Simulation summary

r²SCAN gives NiAl [Pm-3m] (under a constant hydrostatic pressure of 4 GPa, in shear on (110) along [001], other stresses relaxed, stress and strain counted from the hydrostatic state) an interatomic distance of the most elongated Ni-Al neighbor pair at 17.5% applied shear strain of 2.722 Å.